Calculated properties

gamma-Si3N4 [Fd-3m], compare: structure; RPBE against the same structure relaxed again; energy in RPBE above the lower structure in its try's report 170 meV per atom